Calculated properties

diamond cubic Si [Fd-3m], As at an interstitial site, charge 0, spin 1/2, about Cs symmetry, nucleus: Si with 4 Si at 2.36 to 2.39 Å, 3.04 Å from the atom with the most spin, mean of 2 alike | r2SCAN on HSE06 geometries (remark: the isotropic part lacks core polarization) | isotropic ²⁹Si hyperfine coupling a -66.6 MHz | axial ²⁹Si hyperfine coupling b (A∥ = a + 2b) -1.34 MHz
beta-Si3N4 [P6_3/m], Pt at the Si position, charge -1, spin 1/2, about C1 symmetry, nucleus: Si with 4 N at 1.66 to 1.75 Å, 3.18 Å from the atom with the most spin, mean of 2 alike | r2SCAN on HSE06 geometries (remark: the isotropic part lacks core polarization) | isotropic ²⁹Si hyperfine coupling a 10.5 MHz | axial ²⁹Si hyperfine coupling b (A∥ = a + 2b) -1.21 MHz